Calculated properties

## macedonite (lead titanium oxide), C_O, 2c Wyckoff site, 2-fold coordinated by titanium at 1.97 Å on average, optimal growth conditions for incorporation, carbon and oxygen chemical potentials of 0 and -2.69 eV relative to the pure elements
r2SCAN with HSE06 band edges results
remark: not checked against measurements
formation energy with Fermi level at valence band top (charge +4): -2.15 eV
formation energy with Fermi level at valence band top (charge +3): 0.32 eV
formation energy with Fermi level at valence band top (charge +2): 1.58 eV
formation energy with Fermi level at valence band top (charge +1): 3.39 eV
formation energy with Fermi level at valence band top (charge 0): 5.40 eV
formation energy with Fermi level at valence band top (charge -1): 6.67 eV

## CuAu-ordered GaAlAs2 [P-4m2], interstitial Au, an ordered alloy, in the growth that favours it most, with chemical potentials relative to the elements of 0 eV for Au
r2SCAN with HSE06 band edges results
remark: a lower state may be missing; not checked against measurements
formation energy with Fermi level at valence band top (charge +1): 1.51 eV
formation energy with Fermi level at valence band top (charge 0): 2.96 eV
formation energy with Fermi level at valence band top (charge -1): 4.07 eV
formation energy with Fermi level in mid gap: 2.43 eV

## Ge (germanium), Te_Ge, growth conditions chosen to minimise the dopant's formation energy, chemical potentials of -0.13 eV (Te) and 0 eV (Ge) referenced to the elements
r2SCAN with HSE06 band edges results
remark: an unsure finite-size correction; not checked against measurements
formation energy with Fermi level at valence band top (charge +2): 1.21 eV
formation energy with Fermi level at valence band top (charge +1): 1.64 eV
formation energy with Fermi level at valence band top (charge 0): 2.40 eV
formation energy with Fermi level at valence band top (charge -2): 4.60 eV
formation energy with Fermi level in mid gap: 1.96 eV

## 3R-molybdenum(IV) sulfide, B_Mo, growth conditions chosen to minimise the dopant's formation energy, chemical potentials of -0.75 eV (B) and -2.38 eV (Mo) referenced to the elements
r2SCAN+rVV10 with HSE06 band edges results
remark: not checked against measurements
formation energy with Fermi level at valence band top (charge +1): 3.92 eV
formation energy with Fermi level at valence band top (charge 0): 3.70 eV
formation energy with Fermi level at valence band top (charge -1): 4.09 eV
formation energy with Fermi level at valence band top (charge -2): 5.13 eV
formation energy with Fermi level in mid gap: 3.38 eV

## Ta3N5 [Cmcm], Ru on Ta's site, on the 8f site with 6 N neighbours at a mean 2.09 Å, with chemical potentials relative to the elements of 0 eV for Ru and -1.68 eV for Ta
r2SCAN with HSE06 band edges results
remark: not checked against measurements
formation energy with Fermi level at valence band top (charge -3): 9.48 eV
formation energy with Fermi level in mid gap: 4.35 eV

## ferroelectric LiNbO3 [R3c], P on O's site, in the growth that favours it most, with chemical potentials relative to the elements of -0.66 eV for P and -3.46 eV for O
r2SCAN with HSE06 band edges results
remark: not checked against measurements
formation energy with Fermi level at valence band top (charge +4): -10.83 eV
formation energy with Fermi level at valence band top (charge +3): -7.83 eV
formation energy with Fermi level at valence band top (charge +1): 0.35 eV
formation energy with Fermi level at valence band top (charge 0): 4.46 eV
formation energy with Fermi level at valence band top (charge -1): 8.09 eV

## α-SnO [P4/nmm], W on Sn's site, in the growth that favours it most, with chemical potentials relative to the elements of -0.73 eV for W and 0 eV for Sn
r2SCAN+rVV10 with HSE06 band edges results
remark: an unsure finite-size correction; the defect may not keep this charge in a larger cell; not checked against measurements
formation energy with Fermi level at valence band top (charge +3): 3.58 eV

## hexagonal boron nitride, Mn_B, growth conditions chosen to minimise the dopant's formation energy, chemical potentials of -0.42 eV (Mn) and -1.77 eV (B) referenced to the elements
r2SCAN+rVV10 with HSE06 band edges results
remark: not converged with the cell's size; not checked against measurements
formation energy with Fermi level at valence band top (charge +1): 1.63 eV
formation energy with Fermi level at valence band top (charge 0): 3.83 eV
formation energy with Fermi level at valence band top (charge -1): 7.38 eV
formation energy with Fermi level at valence band top (charge -2): 12.76 eV
formation energy with Fermi level in mid gap: 3.83 eV

## cubic GaAl3P4 (gallium aluminum phosphide) [#215], Mo_Al, alloy with ordered site occupancies, growth conditions best suited to forming the defect, μ_Mo − μ_Mo(elemental) = -1.16 eV, μ_Al − μ_Al(elemental) = -1.24 eV
r2SCAN with HSE06 band edges results
remark: not checked against measurements
formation energy with Fermi level at valence band top (charge +2): 1.68 eV
formation energy with Fermi level at valence band top (charge +1): 1.56 eV
formation energy with Fermi level at valence band top (charge 0): 2.93 eV
formation energy with Fermi level at valence band top (charge -1): 4.98 eV
formation energy with Fermi level at valence band top (charge -2): 7.86 eV
formation energy with Fermi level in mid gap: 2.72 eV

## monoclinic hafnium dioxide [#14], Ti_i, using elemental reference phases for the atomic chemical potentials
HSE06 results
remark: a lower state may be missing; a hybrid suits this metal reservoir poorly; not checked against measurements
formation energy with Fermi level at valence band top (charge 0): 3.91 eV
formation energy with Fermi level at valence band top (charge -1): 9.03 eV
formation energy with Fermi level at valence band top (charge -2): 14.53 eV

## baddeleyite (zirconium oxide), Al_i, at the chemical-potential limit giving the lowest formation energy, Δμ(Al) = -0.49 eV (elemental reference)
r2SCAN with HSE06 band edges + a polaron self-interaction correction results
remark: a lower state may be missing; not checked against measurements
formation energy with Fermi level at valence band top (charge +2): -4.71 eV

## zinc-blende InP [F-43m], interstitial As, with the pure elements as reservoirs
HSE06 results
remark: a lower state may be missing; not checked against measurements
formation energy with Fermi level at valence band top (charge +3): 1.96 eV